Computed values

| Crystal | Symmetry | Theory | Remark | Mg2GeO4–Mg2SnO4 mixing energy (Cmc21 endmembers as reference) [meV per atom] |
|---|---|---|---|---|
| SnMg4GeO8 | Cm | MACE-MPA-0 (machine-learned potential) | doubtful: the cell and its end members may not have kept one structure | 8.312 |